Simulation summary

Compound	Symmetry	Case	Functional	Remark	Result
bare GaN(10-10)	-	surface Ga atom (bonded to 3 N, and to Cl of the adsorbate; 0.1 Å below the adsorbate-free surface's top heavy atom) beside reacted AlMe2Cl (split into CH3AlCl (on Ga and N) and CH3 (on Ga)), coverage 1.01 per nm²	PBEsol ΔSCF on r²SCAN+rVV10 geometries	its lab check passed, but had no case like this; its calibration, in a metal, may not carry over; other products may be lower	core-level Ga 2p3/2 binding energy (from the vacuum level of the adsorbate-free surface, calibrated to one measured line) 1121.96 eV
hydroxylated monoclinic HfO2 (001) with a bridging OH density of 7.6 nm⁻²	-	reaction O-H* + O-TiCl3* → (O)2TiCl2* + HCl (later ligand exchange; following O-H* + TiCl4 → O-TiCl3* + HCl; the grafted Ti is bonded to two O and one OH of the surface), slab area 1.06 nm² per cell	r²SCAN+rVV10	-	zero-point correction to the reaction energy (to the separated products) -0.12 eV
gaseous Pt(MeCp)Me3	-	name: trimethyl(methylcyclopentadienyl)platinum	binary-encounter-Bethe (BEB) theory on G0W0 levels//ωB97X-D3(BJ)	not checked against measurements	total electron-impact ionization cross section at 50 eV 31.8 Å²; total electron-impact ionization cross section at 70 eV 33.1 Å²; total electron-impact ionization cross section at 100 eV 32.0 Å²; total electron-impact ionization cross section at 200 eV 25.1 Å²; total electron-impact ionization cross section at 500 eV 14.6 Å²; total electron-impact ionization cross section at 1000 eV 8.84 Å²
single aluminum adatom on aluminum (111) with chromium on a quarter of the top-layer lattice sites	-	-	PBEsol	the same calculation in r2SCAN+rVV10 missed its lab check on metal adatoms; the added element's arrangement is assumed	adsorption energy from the free atom (negative if bound) -2.943 eV
Ru(0001) surface with a monolayer of hydrogen adsorbed at fcc hollow sites	-	C atom (in C12H31MoN4, which has no bond to the surface; bonded to 3 H and N; C-N 1.48 Å; one of 3 alike) of reacted Mo(NtBu)2(NMe2)2 (turned into C12H31MoN4 (with H from the slab, with no bond to the surface)), adsorbed at an areal density of 0.63/nm²	r²SCAN+rVV10	other products may be lower	bond length C-H 1.09 Å; height above the adsorbate-free surface's top heavy atom 3.7 Å
gas-phase reaction IrCp(CO)(SMe2) → IrCp(SMe2) + CO	-	-	a collision-limit estimate on CCSD(T)//PBE0-D3(BJ)	not checked against measurements; a ground state's spin is unsure	log10 of an upper bound on the high-pressure rate constant in s⁻¹ (400 °C) -2.8
InAl3P4	P-43m	Er on Al's site, an ordered alloy, in the growth that favours it most, with chemical potentials relative to the elements of -2.9 eV for Er and -0.74 eV for Al	r²SCAN with HSE06 band edges	the defect may not keep this charge in a larger cell; the guest's 4f shell is frozen; not checked against measurements	formation energy with Fermi level at valence band top (charge +1) 2.28 eV; formation energy with Fermi level at valence band top (charge -1) 4.63 eV
dissociation of aqueous [Au(C2H3O2)(H2O)] into H⁺ and [Au(C2H3O2)(OH)]⁻	-	ligand, in any protonation state: acetate	DLPNO-CCSD(T)/CBS//B3LYP-D4 plus ωB97M-V/SMD solvation with no outer waters and a literature proton hydration energy	the same calculation in ωB97M-V/SMD missed its lab check; the method's mean absolute error on like measurements is 4.4 log units	pKa at 25 °C 5.2
the gas-phase dissociation NbI5 → NbI4 + I	-	-	CCSD(T)//ωB97X-D3(BJ)	not checked against measurements	bond dissociation energy at 0 K 1.29 eV
Cl diffusion along the coincidence interface of Cu(111) with Ta-terminated rock-salt TaN(111)	-	coincidence-site match of 13:9 surface cells, θ = 13.9°, TaN strain -2.3%, -2.3%	RPBE	the same calculation in r2SCAN missed its lab check; an idealized interface	migration barrier of the pair of substitutional Cl and a vacancy on Cu sites (along [-101]) 1.40 eV; migration barrier of the pair of substitutional Cl and a vacancy on Cu sites (along [1-21]) 1.40 eV
decomposition of chemisorbed or physisorbed Al(CH3)2F to surface-bound Al(CH3)2 and F on Al/Ru-terminated RuAl(110)	-	-	harmonic transition-state theory on rev-vdW-DF2	this method missed its lab check on barriers	log10 of the forward rate constant in s⁻¹ (200 °C) 5.5; log10 of the forward rate constant in s⁻¹ (300 °C) 6.9; log10 of the forward rate constant in s⁻¹ (400 °C) 7.8; log10 of the backward rate constant in s⁻¹ (300 °C, per site at unit coverages) 10.8; log10 of the reaction probability per collision from the gas (300 °C) 0.0
an extra Li atom in amorphous ZrB2	-	relaxed from the largest voids, mean over sites	PBEsol on r²SCAN geometries	not checked against measurements; a learned potential made the glass	solution energy (against bulk Li) 0.20 eV